{"compound": "elementary step Ru(CH₂CHCH₂)* + O* → Ru(CH₂CHCH)* + OH* on Ru(0001)", "method": "harmonic transition-state theory on optB88-vdW//rev-vdW-DF2", "remark": "the same calculation in rev-vdW-DF2 missed its lab check on barriers", "log10 of the forward rate constant in s⁻¹ at 200 °C, per site at unit coverages": -4.0, "log10 of the forward rate constant in s⁻¹ at 300 °C, per site at unit coverages": -1.2, "log10 of the forward rate constant in s⁻¹ at 400 °C, per site at unit coverages": 0.8, "lg(k_rev/s⁻¹) at 300 °C, site-normalised, unit coverages": 4.4}